HSE predicts that tetragonal copper beryllium tin telluride Cu2BeSnTe4 (space group I-4) has a computed band gap of 0.89 eV.
DD-r²SCANH with spin-orbit coupling gives tetragonal KLi2PSe4 (space group I-42m) a computed band gap of 2.97 eV.
r²SCAN predicts that triclinic strontium niobium oxide Sr6Nb2O11 (space group P1) has a computed band gap of 4.04 eV.
r²SCAN+rVV10 predicts that rhombohedral ordered Mg0.8Hg0.2S (space group R3m) has a computed band gap of 1.71 eV.
r²SCAN predicts that monoclinic Y-Pt-Ga compound Y4Pt3Ga (space group Pm) has a computed band gap of 0.00 eV.
HSE gives tetragonal BO4V (space group I-4) a computed band gap of 4.59 eV.
HSE gives monoclinic SiO2 (silica) (space group C2/m) a computed band gap of 7.45 eV. As measured, SiO2 (amorphous, fused silica) has a band gap of 9.0 eV (298 K).
HSE predicts that cubic BaTa2O6 (barium metatantalate) (space group Fm-3m) has a computed band gap of 3.45 eV. Measurements on BaTa2O6 (orthorhombic) find a band gap of 4.1 eV.
r²SCANh gives monoclinic scandium titanium oxide Sc2Ti2O7 (space group C2/m) a computed band gap of 5.16 eV.
HSE predicts that monoclinic sodium palladium fluoride Na2PdF5 (space group P21/c) has a computed band gap of 3.02 eV.
HSE predicts that monoclinic Ba15O48SnTi12Zr4 (space group Cm) (ISPIN = 1) has a computed band gap of 3.22 eV.
DD-RSH-CAM with spin-orbit coupling gives trigonal barium calcium oxide BaCa2O3 (space group P-3m1) a computed band gap of 5.21 eV.
HSE gives Aurivillius-phase calcium bismuth tantalate (space group Cmc21) a computed band gap of 4.19 eV.
r²SCANh predicts that Ca7CdGe16O40 (space group Cm) has a computed band gap of 4.64 eV.
r²SCAN gives monoclinic La-Ni-Pt compound La3NiPt (space group P21/m) a computed band gap of 0.00 eV.
HSE predicts that MnIn31O32 (space group I4mm) has a computed band gap of 1.08 eV.